Calculated properties

[r2SCAN+rVV10] (H3O)Na3(UO2)2(SeO3)4·H2O [P-1, no. 2]: shear modulus of elasticity = 15.8 GPa, Young modulus = 40.6 GPa, Poisson ratio (ν) = 0.29, crystal density = 4.53 g/cc, bulk modulus = 30.4 GPa, elastic anisotropy index Aᵁ = 1.3
[r2SCAN] Ca2RhP [Amm2, no. 38]: mean atomic volume = 22.8 Å^3/atom
[r2SCAN] Ca2Au2Sn [C2/c, no. 15]: optical dielectric constant (real part, 633 nm) = -7.4, imaginary permittivity ε″ at 633 nm = 17
[r2SCAN] La2Pt4Sn3Bi [P-4m2]: N(E_F) = 0.58 per eV per atom
[r2SCAN+U] SrNi2V2O8 [R-3, no. 148]: B/G ratio = 1.89, speed of longitudinal sound waves = 5.59 km s⁻¹, S-wave velocity V_S = 3.12 km s⁻¹, average sound speed v_avg = 3.47 km s⁻¹, Debye temperature θ_D = 452 K, minimum lattice thermal conductivity = 1.3 W m-1 K-1
[r2SCAN] AgRhAsO6 [P-31c, no. 163]: calculated band gap = 0.00 eV
[r2SCAN] MnPd4PtAs [P4/mmm]: Mn spin moment magnitude (with SOC) = 4.23 μB, net μ_spin (SOC) = 4.53 μB per formula unit
[r2SCAN] Tm3Ir [Pnma, no. 62]: Tm 5d partial density of states at the Fermi level per eV per Tm atom = 0.74, Ir 5d partial density of states at the Fermi level per eV per Ir atom = 0.21
[r2SCAN] Li4HgAs2 [R-3m]: electron DOS mass m_de = 1.6 m0, conduction-band effective DOS at room temperature = 5e+19 per cm³, energy separation to the next conduction band = 1.39 eV, m_h* = 0.67 m0, DOS effective mass m*_DOS (holes) = 1.4 m0, valence band effective density of states N_v at room temperature = 4e+19 per cm³
[HSE06] Ag2PuO4 [P2/m, no. 10]: calculated band gap = 1.83 eV
[r2SCAN+rVV10] Ba5Sb2OSe [P4/mmm]: m_h* (ab plane) = 0.25 m0, m*_h,∥c = 4.2 m0
[r2SCAN] CoRu3As8 [P2/m, no. 10]: elastic stiffness C46 = -4.1 GPa